Simulation summary

purple plague (AuAl2) (space group Fm-3m) | GGA-PBE | mean density of states in a window of roughly ±0.2 eV centred on E$_F$: 0.306 states/eV per atom | ⟨v$_F$⟩: 11.07 10⁵ m/s | arithmetic mean of the Voigt and Reuss shear moduli: 38.17 GPa | modulus of elasticity (Hill average): 101.8 GPa | stiffness matrix element C11: 138.1 GPa | stiffness matrix element C12: 83.22 GPa